interphase-boundary diffusion of W along coincidence-matched Cu(111)/β-Si$_{3}$N$_{4}$(0001), matched at 9:1 surface cells, rotated by 0°, Si3N4 strained by -0.3% and -0.3%
functional: r²SCAN
remark: this method missed its lab check; an idealized interface; may depend on the cell's width
activation energy for migration of the W interstitial or interstitialcy along [$\bar{1}$01]: 1.82 eV
activation energy for migration of the W interstitial or interstitialcy along [1$\bar{2}$1]: 1.82 eV